| Formula | Space group | Case | Method | Volume [Å³ per atom] |
|---|---|---|---|---|
| EuCd2Sb2 | P-3m1 | at 6 GPa | SevenNet-0 (machine-learned potential) | 27 |